- [GeCl4(OH)2]²⁻ dianion in the aqueous phase, octahedral, singlet: B3LYP-D4/C-PCM with 12 explicit outer waters (remark: a species often fell apart among outer waters) mean bond length from Ge to Cl 2.377 Å, mean bond length from Ge to hydroxide 1.864 Å, number of hydrogen bonds donated to the outer waters 1, number of hydrogen bonds accepted from the outer waters 8